According to PBEsol on HSE06 geometries, the Mg-N pair (Mg_Hf–N_O) in ferroelectric orthorhombic hafnium dioxide (charge +2, spin 1/2, on the O site with 3 Hf at a mean 2.10 Å, about C1 symmetry, nucleus: Hf with 7 O at 2.08 to 2.28 Å, 3.02 Å from the atom with the most spin) (remark: the electron may be partly the host's own; the isotropic part lacks core polarization) has an isotropic ¹⁷⁷Hf hyperfine coupling a of 37.9 MHz and an axial ¹⁷⁷Hf hyperfine coupling b (A∥ = a + 2b) of 3.69 MHz.
According to RPBE//r2SCAN+rVV10, the ligand transfer F* + AlCl2(CH3) → Cl* + AlFCl(CH3), which hands Cl to a top Al atom (originally bonded to 2 O and 2 F) on fluorinated α-Al₂O₃ (0001) surface with an F coverage of 10.2 nm⁻² (surface unit cell of 1.37 nm²) (remark: r2SCAN+rVV10 missed its lab check on barriers; a higher saddle may lie on the way; a lower path may exist; the starting site has a lower form) has an activation barrier (from the adsorbed state) of 0.70 eV, a transition-state energy (relative to the separated reactants) of 0.04 eV and a reverse barrier (from the adsorbed products) of 0.20 eV.
According to HSE06 on r2SCAN+rVV10 geometries, monoclinic (P21/c) Hf0.5Zr0.5O2 with Y on 3.12% of the cation sites and H on 1.56% of the anion sites (stress-free, one quasi-random Zr16Hf15YO63H cell) (remark: not checked against measurements) has a highest filled level relative to the polar Pca21 phase's (aligned at the anions) of 0.01 eV and a lowest empty level relative to the polar Pca21 phase's (aligned at the anions) of -0.23 eV.
At the r2SCAN ΔSCF level, the Ge-Ge pair (Ge_Si–Ge_Si) in β-silicon nitride (charge -2, atom: Ge with 3 N at 1.95 to 2.00 Å, part of the defect) (remark: such values missed their lab check) shows a core-level Ge 2p binding-energy shift (relative to Ge on Si's site at charge 0) of -2.79 eV, an initial-state part of the Ge 2p shift (relative to Ge on Si's site at charge 0) of -2.67 eV and a final-state (screening) part of the Ge 2p shift (relative to Ge on Si's site at charge 0) of -0.12 eV.
According to RPBE//rev-vdW-DF2, SiH₃CH₃ adsorbed on the Co/Si-terminated (100) surface of CoSi precovered with 1.3 iPr-amd per nm² (1.56 nm² cell, iPr-amd: N,N'-diisopropylacetamidinate) (remark: the same calculation in rev-vdW-DF2 missed its lab check on clean surfaces; it may split as it lands) has an adsorption energy (negative if bound) of -0.02 eV.
At the HSE06 level, free-standing ML GaTe containing one (OH)_Te center (remark: not checked against measurements) shows a formation energy when neutral (from O2 gas, H2 gas and solid Te) of -0.67 eV.
According to r2SCAN, an O atom (bonded to 4 In; 3.28 Å from the defect) at an O vacancy with one H 3.3 Å away (charge -1; as H on metal; the missing O was bonded to 3 In; the metals nearest to the vacant site are In at 1.4 Å, In at 1.9 Å, In at 2.3 Å, In at 3.1 Å and In at 3.8 Å) in amorphous In2O3 (remark: such values missed their lab check; a learned potential made the glass; metals trap two of the electrons, and in HSE06 such forms are almost never as stable as charge +1) has a quadrupole coupling C_Q of ¹⁷O of 3.87 MHz and a field-gradient asymmetry η of 0.66.
At the LC-ωPBE-D3(BJ)/SMD//B3LYP-D4 level, the wet chemical oxidation of the Cd-S bond in CdS (cluster model Cd(OH)(H₂O)₂-SH) by aqueous H₂O₂ (3 further explicit waters, etchant at 1 mol/L, a second alternative to the lowest path found, multistep oxidation) (remark: this method missed its lab check; a structure keeps a stray imaginary mode; the metal has fewer neighbors than in many solids, so may react far more easily than its film; the metal may hold too few waters; ωB97M-V's barriers on metals are below measured ones) shows a Gibbs energy barrier at 25 °C (largest rise from the reactants or any minimum reached first) of 161.2 kJ/mol.
At the PBEsol on rescaled r2SCAN geometries level, the F-O complex (off-center substitutional F at the Al site, interstitial O) in aluminum (Fm3̄m) (supercell of 108 sites, pair distance 2.66 Å, 1 shared host neighbour, F with 3 and O with 4 neighbouring Al) (remark: not checked against measurements; may include binding to the vacancy beside F; the interaction reaches far, so further shells and periodic images may matter) shows a binding energy (positive if they attract) of 0.208 eV.
At the harmonic transition-state theory on rev-vdW-DF2 level, the reaction MoI₄* + Si* → MoI₃* + SiI* on Mo/Si-terminated tetragonal MoSi₂(110) (remark: this method missed its lab check on barriers) shows a log10 of the forward rate constant in s⁻¹ (200 °C, per site at unit coverages) of -0.1, a log10 of the forward rate constant in s⁻¹ (300 °C, per site at unit coverages) of 2.2, a log10 of the forward rate constant in s⁻¹ (400 °C, per site at unit coverages) of 3.8 and a log10 of the backward rate constant in s⁻¹ (300 °C, per site at unit coverages) of 7.6.
At the r2SCAN+rVV10//rev-vdW-DF2 level, the reaction AlH3(N(CH3)3)* → AlH3* + N(CH3)3* on Ru(0001) precovered with 9.8 O per nm² (1.02 nm² cell) (remark: the same calculation in rev-vdW-DF2 missed its lab check on clean surfaces' barriers; the barrier may be too high, as the path starts above the reactants' lowest state; any barrier to entering the layer is left out) shows an energy of the transition state relative to the gas-phase reactant of -2.52 eV.
At the r2SCAN+rVV10 level, the etch step SF4(g) → F (on 3 Mo) + SF3 (near the surface, with no covalent bond to it) (SF4 breaking its S-F bond) on defective monolayer MoS₂ (one top-layer V_S per 16 top S sites) (1.40 nm² supercell) (remark: the path was followed in a higher electronic state) shows a zero-point correction to the reaction energy (from the separated reactants to the product) of -0.06 eV.
According to r2SCAN ΔSCF on r2SCAN+rVV10 geometries, a surface Zr atom (bonded to 6 O, and to C of the adsorbate; 0.9 Å below the adsorbate-free surface's top heavy atom) beside intact adsorbed GaEt3 on bare (1̄11) surface of monoclinic ZrO₂ (surface coverage 0.75 nm⁻²) (remark: its lab check passed, but had no case like this; less sure for a transition metal in a compound) has a core-level Zr 3d5/2 binding-energy shift (relative to the substrate's own line) of 0.02 eV, an initial-state part of the Zr 3d5/2 shift (relative to the substrate's own line) of 0.07 eV and a final-state (screening) part of the Zr 3d5/2 shift (relative to the substrate's own line) of -0.05 eV.
At the TASK level, interstitial O near the interface of SiO₂ on Si₀.₇₅Ge₀.₂₅(001) strained to Si (0.8 Å into Si₀.₇₅Ge₀.₂₅ from interface 2, Si coordination 2 (charge 0) and 2 (charge -2)) (remark: one site in one model; one charge is only metastable; its rebonding leaves an atom further out short of a bond; the same calculation in HSE06 missed its lab check) shows a transition level above valence band of Si0.75Ge0.25 (0/-1) of 4.65 eV and a transition level above valence band of Si0.75Ge0.25 (0/-2) of 2.47 eV.
At the r2SCAN+rVV10 level, one Br atom on suspended h-BN monolayer with a four-atom hole around a removed N and its three neighbours, 6 rim dangling bonds each capped by one H (at the energetically deepest site) shows a distance from the sheet's mid-plane of 2.53 Å, a Bader charge of Br of -0.32 e, a magnetic moment in the PAW sphere of Br of 0.42 μB, a shortest distance from the guest Br to the sheet's H of 2.35 Å, a shortest distance from the guest Br to the sheet's N of 2.77 Å and a shortest distance from the guest Br to the sheet's B of 2.98 Å.
According to LDA on r2SCAN+rVV10 geometries, a wurtzite-phase Al₀.₆₇Sc₀.₃₃N(0001) layer between two molybdenum (110) contacts held at the same potential (8 cation planes thick, ordered alloy with zigzag chains of the rarer cation, bcc Mo strained to fit the film, abrupt single-domain model, with 1/3 N removed for each outermost cation at its top interface, polarized away from the top interface) (remark: not checked against measurements) has a shift of the top interface's electron barrier from the stoichiometric interface's of -0.21 eV.
According to HSE06 on r2SCAN geometries, an H atom (neighbours Ga at 1.67 Å (which has 3 O), Ga at 1.90 Å (2 O); nearest O at 2.66 and 2.75 Å) at an O vacancy holding one H (charge 0; as H on metal; the missing O was bonded to 2 Ga and 1 Zn; nearest metals Ga at 2.1 Å, Ga at 2.5 Å, Zn at 2.7 Å, Ga at 3.4 Å and In at 3.4 Å) in a-InGaZnO₄ at a low density of 5.24 g/cm³ (remark: a learned potential made the glass; this form is never the stable one in HSE06) has a net s spin on the atom (in its PAW sphere) of 0.011 electrons.
At the HSE06 level, the Ca-N pair (Ca_Ga–N_O) in monoclinic gallia (charge +3, spin 1/2, on the O site with 3 Ga at a mean 1.91 Å and the Ga site with 6 O at a mean 2.00 Å, about C1 symmetry, nucleus: O with 1 N at 1.36 Å and 2 Ga at 2.02 to 2.15 Å, 1.36 Å from the atom with the most spin) shows a principal ¹⁷O hyperfine value (smallest in size) of 5.00 MHz, a principal ¹⁷O hyperfine value (middle in size) of 7.63 MHz, a principal ¹⁷O hyperfine value (largest in size) of -62.9 MHz and a core-polarization part of the isotropic ¹⁷O hyperfine coupling of 16.4 MHz.
At the HSE06 + transition-state theory with a kT/h prefactor level, an N vacancy near the interface of pseudomorphic Al₀.₂₅Ga₀.₇₅N on GaN(0001) (6.0 Å into the Al0.25Ga0.75N from interface 1, the Ga face, (0001), of GaN against Al0.25Ga0.75N, total charge +1, reaction: the N vacancy + H2 → 2 H on its cations) (remark: one path at one site in one model; the H2 is bound to the site; not checked against measurements) shows a log10 of the zero-point-corrected reverse rate per second (at 125 °C) of -9.7 and a log10 of the zero-point-corrected reverse rate per second (at 400 °C) of -0.2.
At the DD-r2SCAN level, the Sc-Si pair (Sc_Al–Si_Al) in aluminum nitride (ground-state structure at each charge state q) (remark: not checked against measurements) shows a transition level above valence band (+1/0) of 5.65 eV, a pressure coefficient of the transition level's height above the valence band (+1/0) of 13 meV/GPa and a pressure coefficient of the transition level's depth below the conduction band (+1/0) of 30 meV/GPa.
According to r2SCAN, the Al-S pair (Al on Mo's site and S on Mo's site) in Mo (Im-3m) (108-site supercell) (remark: not checked against measurements; may not be converged with the k-mesh; only an order of magnitude, with no vibrational entropy) has a log10 of the equilibrium pairing constant (the pairs' concentration over the product of the lone atoms', all per host atom, in dilute solution at 100 °C) of 1.0 and a log10 of the equilibrium pairing constant (the pairs' concentration over the product of the lone atoms', all per host atom, in dilute solution at 400 °C) of 0.8.
At the rev-vdW-DF2 level, the transition state for diffusion of S into the N-terminated ε-TaN(10-11) surface (1.2 S atoms/nm², between the most stable surface site and the most stable site 2.15–4.3 Å below the surface) (remark: the saddle leads to a state with a displaced host atom) shows a largest displacement of a host atom of 1.56 Å and a strain energy of the host lattice of 6.95 eV.
According to r2SCAN, migration of the Ge interstitial in zirconium diboride (P6/mmm) (remark: not checked against measurements; may not be converged with the cell's size) has a solution energy at the highest saddle (against bulk Ge) of 13.43 eV.
At the HISS level, near-interface oxygen vacancy in a-ZrO₂/a-Al₂O₃ (d = 2.0 Å from interface 1 into a-ZrO₂, local coordination 3 × Zr) (remark: one site in one model; a nearby site is lower; a lower state of another sort isn't counted; not converged with the cell's size; the same calculation in HSE06 missed its lab check) shows an effective correlation energy U (charge 0) of 0.55 eV.
At the HSE06 on r2SCAN geometries level, an O atom (bonded to 2 In and 1 Ga; 3.35 Å from the defect) at an O vacancy (charge +2; the missing O was bonded to 2 In and 1 Ga; nearest metals Ga at 2.3 Å, In at 2.5 Å, In at 2.6 Å, Zn at 2.9 Å and In at 3.1 Å) in amorphous multicomponent oxide with In, Ga and Zn cations in a mole ratio of 3:2:1 (remark: such values missed their lab check; a learned potential made the glass) shows a quadrupole coupling C_Q of ¹⁷O of 5.98 MHz.
At the ωB97X-D3(BJ) level, the reactant complex of the gas-phase oxidative addition Rh(hfac)(CO) + SiH2Cl2 → RhH(SiHCl2)(hfac)(CO) (singlet; hfac: hexafluoroacetylacetonate) shows a Si-H distance (bond that the reaction breaks) of 1.47 Å, a Si-H Mayer bond order (bond that the reaction breaks) of 0.96, a Rh-Si distance (bond that the reaction forms) of 2.29 Å, a Rh-Si Mayer bond order (bond that the reaction forms) of 0.89, a Rh-H distance (bond that the reaction forms) of 3.18 Å and a Rh-H Mayer bond order (bond that the reaction forms) of 0.00.
At the r2SCAN level, Ru segregated at the Σ3 (112)[11̄0] symmetric tilt grain boundary in fcc Ir (one solute per 0.72 nm² of GB, occupying the most loosely packed Ir site) (remark: this method missed its lab check) shows a segregation energy from a substitutional site in bulk Ir (negative if bound) of 0.15 eV.
According to HSE06, Mo on Si's site in 4H-SiC (P63mc) (4H polytype, charge 0, spin 1, on the quasi-cubic site of Si, about C3v symmetry, nucleus: C with 4 Si at 1.87 to 1.90 Å, 4.76 Å from the atom with the most spin, mean of 6 alike) has an isotropic ¹³C hyperfine coupling a of 1.24 MHz, an axial ¹³C hyperfine coupling b (A∥ = a + 2b) of 0.17 MHz and a net spin on the atom (in its Voronoi cell) of 0.001 electrons.
At the TASK on r2SCAN+rVV10 geometries level, 2H-MoTe2 (P63/mmc) with As on 6.25% of the Te sites (1.6×10²¹ cm⁻³) (bulk layered crystal, periodic array of neutral dopants, at the undoped r2SCAN+rVV10 lattice, no spin-orbit coupling) (remark: not checked against measurements; its carriers are neither clearly free nor bound) shows a shift of the conduction band edge on doping (aligned at the host's cores) of 0.076 eV, a spectral weight kept by the conduction band edge of 92 % and a share of the conduction band edge on As of 0.4 %.
At the CCSD(T)//ωB97X-D3(BJ) level, neutral loss of OH on electron ionization of gaseous WCl₄(OH) (products: WCl₄⁺ + OH + 2 e⁻) (remark: not checked against measurements) shows a thermochemical threshold energy at 0 K of 11.67 eV.
According to LAK ΔSCF on r2SCAN geometries, a Zn atom (with a share of the trapped electrons; neighbours O at 2.00, 2.01 and 2.08 Å; nearest metal Zn at 2.39 Å; 2.55 Å from the defect) at interstitial H (charge -1; as a hydroxyl; nearest metals Ga at 2.4 Å, Zn at 2.5 Å, Zn at 3.1 Å, Ga at 3.1 Å and Zn at 3.2 Å) in amorphous Ga-Zn oxide (Ga:Zn = 2:1) (remark: not checked against measurements; a learned potential made the glass; it may ionize in a larger cell; metals trap two of the electrons; without the cell's charged background, about 0.2 eV higher per unit of positive charge) has a core-level Zn 2p binding-energy shift (relative to its element's mean in the defect-free film) of -0.71 eV.
At the rev-vdW-DF2 level, the reaction SiBr2Cl* → SiBrCl* + Br* on Si-terminated HfSi(210) (axes b < c < a) (remark: this method missed its lab check) shows an activation barrier from the adsorbed reactant of 0.06 eV.